First-principles data

formula; symmetry; system; functional; remark; result; expt.
monoclinic Ag2InNiF8; P2/m; In_Ag^{×} defect, 24-atom supercell; rVV10; -; "DOS within ~0.4 eV of E_F 0.138 states/eV per atom; spin polarization near the Fermi level -25.40 %; net spin magnetisation per cell 4 Bohr magnetons; largest single-site spin moment (m_max) 1.682 Bohr magnetons"; -
hexagonal TaNb2WS8; P-6m2; Vac_S^{×} defect (site 3 of 4), 48-atom supercell; GFN1-xTB (tight binding); -; DOS within ~0.4 eV of E_F 0.662 states/eV per atom; -
monoclinic HfNb2C2; C2/m; Mo_Nb defect, 1 out of 14; r2SCAN; -; DOS within ~0.4 eV of E_F 0.299 states/eV per atom; -
B2 MnPd; Pm-3m; -; HSE06; -; "DOS within ~0.4 eV of E_F 0.373 states/eV per atom; largest single-site spin moment (m_max) 4.527 Bohr magnetons"; MnPd (CuAuI type, P4/mmm): ordered moment = 4.4 μB (for Mn, 298 K, neutron diffraction)
Ca2Zn7In; C222; Cu substituting for Zn (site 3 of 5), 1 in 21; HSE06; -; DOS within ~0.4 eV of E_F 0.367 states/eV per atom; -
α-MoB2; P6/mmm; Zr substituting for Mo, 1 in 18; HISS; -; DOS within ~0.4 eV of E_F 0.370 states/eV per atom; -
tetragonal MnNi4Si6; I-42m; -; PBEsol; -; "DOS within ~0.4 eV of E_F 0.406 states/eV per atom; spin polarization near the Fermi level -18.00 %; largest single-site spin moment (m_max) 3.369 Bohr magnetons"; -
AuCu I; -; Ge_Au defect, dopant: Ge, 12.5%; r2SCAN; -; DOS within ~0.4 eV of E_F 0.300 states/eV per atom; -
triclinic TaW5Mo3; P-1; Vac_Mo^{×} defect (site 1 of 4), 36-atom supercell; HSEsol; -; DOS within ~0.4 eV of E_F 0.398 states/eV per atom; -
GeSbTe3; -; two-dimensional crystal; PBEsol; -; DOS within ~0.4 eV of E_F 0.505 states/eV per atom; -
tetragonal CaYPd6; P4/mmm; Zr_Ca defect, 1 out of 4; HSE03; -; DOS within ~0.4 eV of E_F 0.411 states/eV per atom; -
monoclinic Pd4Cu3Sn2; C2/m; Vac_Pd^{×} defect (next to 4 Cu, 4 Pd and 4 Sn), 36-atom supercell; HISS; -; DOS within ~0.4 eV of E_F 0.261 states/eV per atom; -
cubic FePd7; Fm-3m; Ni_Fe defect, 1 out of 4; PBEsol; -; "DOS within ~0.4 eV of E_F 1.333 states/eV per atom; spin polarization near the Fermi level -30.14 %; net spin magnetisation per cell 20.61 Bohr magnetons; largest single-site spin moment (m_max) 3.316 Bohr magnetons"; -
orthorhombic Pd4Ni2Ge2Si; Amm2; -; HSEsol; -; DOS within ~0.4 eV of E_F 0.200 states/eV per atom; -
trigonal Co2PtCu4Al3; P3m1; Zn_Cu defect (site 4 of 4), 1 out of 12; r2SCAN; -; "DOS within ~0.4 eV of E_F 0.472 states/eV per atom; spin polarization near the Fermi level -23.27 %; net spin magnetisation per cell 10.1 Bohr magnetons; largest single-site spin moment (m_max) 1.829 Bohr magnetons"; -
tetragonal BaPd2PSb; I4/mmm; Vac_Ba^{×} defect, 30-atom supercell; r2SCAN; -; DOS within ~0.4 eV of E_F 0.438 states/eV per atom; -
orthorhombic MnIrCoPb; Imm2; -; r2SCAN; -; "DOS within ~0.4 eV of E_F 0.388 states/eV per atom; spin polarization near the Fermi level 15.42 %; VRH shear modulus G 50.34 GPa; isotropic Young's modulus in the Voigt–Reuss–Hill (VRH) scheme 136.4 GPa; largest single-site spin moment (m_max) 3.839 Bohr magnetons; VRH Poisson's ratio 0.355"; -
trigonal Sc3GeS2; P-3m1; Ta_Sc defect (next to 6 S), dopant: Ta, 3.7%; r2SCAN+SOC; -; DOS within ~0.4 eV of E_F 0.383 states/eV per atom; -
tetragonal Ca2RhAgN; P4/mmm; Sr_Ca defect, 1 out of 12; HSE06; -; DOS within ~0.4 eV of E_F 0.314 states/eV per atom; -
6R-TaS2; R3m; -; mBEEF; -; DOS within ~0.4 eV of E_F 0.510 states/eV per atom; -
tetragonal BaZnAl3; I4mm; -; r2SCAN+SOC; -; DOS within ~0.4 eV of E_F 0.341 states/eV per atom; -
orthorhombic Fe4Co3NiB4; Amm2; -; HSE06; doubtful: the cell isn't fully relaxed; "DOS within ~0.4 eV of E_F 0.295 states/eV per atom; spin polarization near the Fermi level -19.49 %; largest single-site spin moment (m_max) 2.995 Bohr magnetons"; -
rhombohedral BaMg2Ag4Zn; R-3m; Li_Ag defect (13-fold site), 1 out of 16; HSE06; -; DOS within ~0.4 eV of E_F 0.381 states/eV per atom; -
trigonal HfV3In2C2; P3m1; Ti_V defect (site 3 of 3), 1 out of 12; r2SCAN; -; DOS within ~0.4 eV of E_F 0.586 states/eV per atom; -
Ga2Al3N3P2; R3m; In substituting for Al (next to 1 N), 1 in 12; r2SCAN+D3(BJ)-ATM; -; DOS within ~0.4 eV of E_F 0.070 states/eV per atom; -
orthorhombic ordered Sc3.5Ga1.5N; Cmmm; Ga_i^{×} defect, 24-atom supercell; HSE06; -; DOS within ~0.4 eV of E_F 0.357 states/eV per atom; -
tetragonal ScIr2NiB; P4/mmm; -; LDA; doubtful: the average over energy may be far from the value at the Fermi level itself, and can even change the other way; DOS within ~0.4 eV of E_F 0.326 states/eV per atom; -
tetragonal LaCu2Zn2; I4/mmm; Cu_i^{×} defect, 25-atom supercell; HSE12; -; DOS within ~0.4 eV of E_F 0.455 states/eV per atom; -
trigonal ordered Ta2.5Nb1.5CN; P3m1; Hf_Nb defect (site 1 of 3), 1 out of 12; r2SCAN; -; DOS within ~0.4 eV of E_F 0.358 states/eV per atom; -
tetragonal Rh5GaS8; I-4m2; Vac_Rh^{×} defect (4-fold site), 28-atom supercell; HSE12s; doubtful: the run may have ended in a false, metastable or unconverged electronic or spin state; DOS within ~0.4 eV of E_F 0.221 states/eV per atom; -
cubic NbFe2; Fd-3m; -; optB88-vdW; -; "DOS within ~0.4 eV of E_F 1.404 states/eV per atom; spin polarization near the Fermi level -5.73 %; largest single-site spin moment (m_max) 1.482 Bohr magnetons"; -
ZrTi2PdSi4; Pm; Ge substituting for Si (next to 2 Pd, 2 Si and 4 Ti), 12.5% Ge; LAK; -; DOS within ~0.4 eV of E_F 0.444 states/eV per atom; -